Calculations on the Nb₅As₂Se₂ (101̄) surface (space group C2/m, no. 12) with DFT (r2SCAN) (remark: on (10−1), C next to As and Nb, O to Nb) yield a barrier to splitting gaseous CO in r2SCAN of 1.38 eV, a barrier to splitting adsorbed CO in r2SCAN of 2.71 eV, a transition-state energy for splitting CO in r2SCAN of 1.38 eV and an energy of CO's fragments side by side in r2SCAN of -0.06 eV.